Simulation summary

rhombohedral NdYLu₂O₆ (R32) was studied in DFT-HSE06, where its maximum local spin moment equals 2.826 Bohr magnetons. hexagonal HfMoN₂ (P6̄m2) (P = 10 GPa) was studied in DFT-r2SCAN, where its ΔV/V0 equals -3.005 %. hexagonal zinc diselenide (ZnSe₂) (P6₃/mmc) was studied in r2SCAN+D3(BJ) (remark: doubtful: it includes the strain energy of another functional's geometry), where its E − E_pyrite equals 377.9 meV/atom. Within DFT-PBE, Zr2TaNb2N5 (Imm2) is found to have a formation energy of -1.3 eV atom⁻¹.